Simulation summary

| formula | symmetry | method | ΔE_f [eV per atom] |
|---|---|---|---|
| BeS2SeZn2 | Imm2, No. 44 | MACE-MPA-0 (machine-learned potential) | -0.8 |
| Zr3SnC4 | P-43m | PBE | 0.0 |